Simulation summary

The (10$\bar{1}$0) inversion domain boundary with the IDB* structure in zinc sulfide (space group P6$_{3}$mc, hexagonal) (with a lateral rigid-body shift off the ideal structure, periodically repeated every 30 Å) was studied in HSE06 on r2SCAN geometries (remark: not checked against measurements), where its calculated bandgap of the fault-free crystal equals 3.443 eV.